At the HSE06 level, Mg on Ce's site in ceria (CeO2) (Fm-3m) (remark: this charge state isn't settled) shows a distance from the Mg atom to its nearest neighbour, O (charge +4) of 2.02 Å, a displacement of the Mg atom from the lattice site (charge +4) of 0.64 Å, a distance from the Mg atom to its nearest neighbour, O (charge +2) of 2.05 Å, a displacement of the Mg atom from the lattice site (charge +2) of 0.70 Å, a distance from the Mg atom to its nearest neighbour, O (charge +1) of 2.03 Å and a displacement of the Mg atom from the lattice site (charge +1) of 0.63 Å.